Task: estimate the PBE0-D3(BJ)//ωB97X-D3(BJ) result for dissociative electron attachment to gas-phase La(SiH3)3 forming SiH3⁻ and La(SiH3)2 (remark: not checked against measurements).
Answer: thermochemical threshold E_th(0 K) 0.98 eV